At the ωB97M-V//ωB97X-D3(BJ) level, the gas-phase product complex Ti(CH<sub>3</sub>CH(CH<sub>3</sub>)O)3I·CH<sub>3</sub>CH(CH<sub>3</sub>)OH from the protonolysis Ti(CH<sub>3</sub>CH(CH<sub>3</sub>)O)4 + HI (singlet state) (remark: not checked against measurements) shows a H(298 K) − ΣH(free reactants, 298 K) of -73.4 kJ/mol.
According to ωB97M-V//ωB97X-D3(BJ), the encounter complex of Mo(CO)₅ and H₂S en route to the oxidative-addition product MoH(SH)(CO)₅ in the gas phase (singlet) (remark: not checked against measurements) has a H(298 K) − ΣH(free reactants, 298 K) of -94.3 kJ/mol.
According to PBE0-D3(BJ)//ωB97X-D3(BJ), the reactant complex of the gas-phase oxygen transfer TaHCp2 + N2O → TaH(O)Cp2 + N2 (triplet multiplicity) (remark: not checked against measurements; strong spin-orbit coupling is left out) has a H(298 K) − ΣH(free reactants, 298 K) of -46.6 kJ/mol.
According to ωB97M-V//ωB97X-D3(BJ), the product complex of the gas-phase ligand exchange Ta((CH3)3CN)(N(CH3)2)3 + SiH2I2 → Ta((CH3)3CN)(N(CH3)2)2I + SiH2IN(CH3)2 (singlet state) (remark: not checked against measurements) has a H(298 K) − ΣH(free reactants, 298 K) of -155.4 kJ/mol.
According to PBE0-D3(BJ)//ωB97X-D3(BJ), the reactant complex (RC) for the ligand-exchange reaction GeH<sub>3</sub>Cl + AlH<sub>3</sub> → GeH<sub>4</sub> + AlH<sub>2</sub>Cl in the gas phase (singlet state) (remark: not checked against measurements) has a H(298 K) − ΣH(free reactants, 298 K) of -44.3 kJ/mol.
According to PW6B95-D3(BJ)//ωB97X-D3(BJ), the reactant complex of the gas-phase ligand exchange ScBr3 + Ga(CH3)3 → Sc(CH3)Br2 + Ga(CH3)2Br (singlet) (remark: not checked against measurements) has a H(298 K) − ΣH(free reactants, 298 K) of -79.7 kJ/mol.
At the r²SCAN-D4//ωB97X-D3(BJ) level, an intermediate of the gas-phase ligand exchange MoH(O)2Br + BH3 → MoH2(O)2 + BH2Br (singlet, whose only reacting bonds are the old Mo-Br and the new Mo-H, off the path) (remark: not checked against measurements) shows a H(298 K) − ΣH(free reactants, 298 K) of -149.0 kJ/mol.
At the ωB97M-V//ωB97X-D3(BJ) level, the product complex of the gas-phase protolysis TaCp(CO)4 + N2H4 → Ta(NH2NH)(CO)4 + CpH (singlet state) (remark: not checked against measurements) shows a H(298 K) − ΣH(free reactants, 298 K) of 101.5 kJ/mol.
At the PBE0-D3(BJ)//ωB97X-D3(BJ) level, the product complex of the gas-phase ligand exchange Pt(acac)2 + SiCl4 → Pt(acac)Cl + SiCl3OC(CH3)(CHC(CH3)(O)) (singlet; acac: acetylacetonate) (remark: not checked against measurements) shows a H(298 K) − ΣH(free reactants, 298 K) of -24.1 kJ/mol.
According to ωB97M-V//ωB97X-D3(BJ), the entrance-channel complex of the gas-phase Al(CH<sub>3</sub>O)(CH<sub>3</sub>)Cl + CH<sub>3</sub>OH → Al(CH<sub>3</sub>O)<sub>2</sub>Cl + CH<sub>4</sub> protolysis (singlet state) (remark: not checked against measurements) has a H(298 K) − ΣH(free reactants, 298 K) of -96.9 kJ/mol.
According to r²SCAN-D4//ωB97X-D3(BJ), the reactant complex of the gas-phase reaction Al(CH3CH(CH3)O)(CH3)2 + Si(NH2)(OSiH3)3 → Al(CH3CH(CH3)O)(CH3)(NH2) + Si(CH3)(OSiH3)3 (singlet; second reactant: a molecular model of an amino group on oxide; surface modeled: silicon oxynitride) (remark: not checked against measurements) has a H(298 K) − ΣH(free reactants, 298 K) of -110.3 kJ/mol.
According to ωB97M-V//ωB97X-D3(BJ), the reactant complex of the gas-phase oxidative addition Rh(C2H4)2(acac) + HF → RhH(C2H4)2(acac)F (singlet; acac: acetylacetonate) (remark: not checked against measurements) has a H(298 K) − ΣH(free reactants, 298 K) of -41.2 kJ/mol.
At the r²SCAN-D4//ωB97X-D3(BJ) level, an intermediate of the gas-phase ligand exchange MoH(O)2Br + AlH3 → MoH2(O)2 + AlH2Br (singlet, whose only reacting bonds are the old Mo-Br and the new Mo-H) (remark: not checked against measurements) shows a H(298 K) − ΣH(free reactants, 298 K) of -166.0 kJ/mol.
According to ωB97M-V//ωB97X-D3(BJ), the product complex of the gas-phase reaction CoCp2 + Si(NH2)4 → Co(NH2)Cp + Si(NH2)3(cyclo[CHCHCHCHCH]) (doublet; second reactant: a molecular model of an amino group; surface modeled: silicon nitride) (remark: not checked against measurements) has a H(298 K) − ΣH(free reactants, 298 K) of 91.9 kJ/mol.
According to ωB97M-V//ωB97X-D3(BJ), the product complex of the vapor-phase ligand redistribution In(CH<sub>3</sub>)<sub>3</sub> + SiF<sub>4</sub> → In(CH<sub>3</sub>)<sub>2</sub>F + SiF<sub>3</sub>CH<sub>3</sub> (singlet state) (remark: not checked against measurements) has a H(298 K) − ΣH(free reactants, 298 K) of -44.7 kJ/mol.
According to r²SCAN-D4//ωB97X-D3(BJ), the reactant complex of the gas-phase protolysis Nb((CH3)3CN)(N(CH3)2)3 + CH3CH(CH3)OH → Nb(CH3CH(CH3)O)((CH3)3CN)(N(CH3)2)2 + HN(CH3)2 (singlet) (remark: not checked against measurements) has a H(298 K) − ΣH(free reactants, 298 K) of -33.6 kJ/mol.